formula, case, functional, remark, photoluminescence linewidth at 0 K for recombination of a valence-band hole with the defect in charge state -1 [eV]
monoclinic HfO₂, "H interstitial defect (Hᵢ), total magnetization (μB): 1 for q = 0, 0 for q = -1", HSE06, one charge is never the lowest (negative U); the host also self-traps holes; such values missed their lab check, 0.55